Computed values

DFT-r2SCAN gives CoPd₃Be₄ (space group No. 229) (no spin) a formation energy of -0.5 eV/atom.
DFT-r2SCAN predicts that Th4Mn2Ni8Be3Si3As4N4 (space group I4/mmm) has a shear modulus of 57 GPa and a Young's modulus of 147 GPa.
DFT-r2SCAN predicts that HfCrSn₂ (space group No. 71) has a magnetic moment of 0.0 μB/atom.
DFT-r2SCAN predicts that delta3-MoN has a magnetic moment of 0.0 μB/atom.